formula & space group & theory & electronic contribution to the dielectric constant & lowest Γ-point optical vibrational wavenumber [cm^-1] & ω$_{max}$(Γ) with LO–TO splitting [cm^-1] \\
\hline
alpha-O$_5$PTa & - & r2SCAN meta-GGA & 3.72 & 45 & 1238 \\
AlO$_6$Ta$_2$ & P4$_2$/mnm, tetragonal & HSE06 hybrid DFT & 5.84 & 88 & 856 \\